Ta (No. 229), substitutional Sn on the Ta site at the 1/2⟨111⟩ 71° mixed dislocation, dislocation with b = 1/2⟨111⟩ lying along ⟨111⟩ in the (110) slip plane, defect–image distance 8.5 Å along the line
functional: PBEsol
distance from Sn to its nearest atom (at the core): 2.87 Å
Löwdin charge of Sn (at the core): -0.36 e
distance of its best site from the core's centre: 2.4 Å
excess Voronoi volume of its best site in the clean core: 9.8 %